Computed values

| compound | system | theory | d(Ta–F) at the transition state for the bond being cleaved [angstrom] | abs(ν_imag) at the TS, rigid slab [cm^-1] | transition-state net Bader charge of the adsorbate [e] | ZPE difference between transition state and initial state [eV] |
|---|---|---|---|---|---|---|
| reaction TaF* → Ta* + F* on Si-terminated TaSi2(10-12) precovered with 3.9 Cl per nm² | 1.53 nm² cell | rev-vdW-DF2 | 2.78 | 60 | -0.18 | -0.01 |